With RPBE at r²SCAN's lattice, we obtain for Si on Hf's site next to Ta on Hf's site in HfZrO4 [Pc] (polar orthorhombic phase, Hf and Zr in alternate (001) planes, charge +1, C1 symmetry) an average Si–O bond length over 4 bonds to the defect Si of 1.701 Å.